First-principles data

When the transition state for diffusion of S into the Si-terminated C54-TiSi2(111) surface (axes a < b < c, 1.5 S atoms/nm², between its most stable site on the surface and that up to 2.15 Å deep) is calculated with rev-vdW-DF2 (remark: the clean surface is partly reconstructed; the saddle leads to a state with a displaced host atom), the greatest distance moved by a host atom is 2.11 Å and the deformation energy E_def of the host lattice is 4.07 eV.

When the TS geometry for migration of atomic nitrogen into the ScSi(010) surface terminated by Sc (axes c < a < b, the most weakly bound atom of an adsorbed layer of 10.3 N atoms/nm² (6 per cell), with the others left on the surface, between its most stable site up to 2.15 Å deep and that 2.15 to 4.3 Å deep) is calculated with rev-vdW-DF2, the maximum host displacement Δr_max due to all N atoms in the cell is 1.74 Å and the lattice distortion energy of the host per cell, induced by all N atoms together is 4.47 eV.

When the TS geometry for migration of atomic nitrogen into the RuAl(100) surface terminated by Al (weakest-bound N_ads of 4 per cell (5.6 atoms nm⁻²), between its minimum-energy sites on the surface and in the first 2.15 Å below, coadsorbates staying on the surface) is calculated with rev-vdW-DF2 (remark: the saddle leads to a state with another adatom moved), the maximum host displacement Δr_max due to all N atoms in the cell is 1.32 Å and the lattice distortion energy of the host per cell, induced by all N atoms together is 4.05 eV.